Computed values

HSE12s predicts that the (100) face of BaPtGa [P4/nmm, tetragonal] (4.6 Å film) has a work function of 1.99 eV.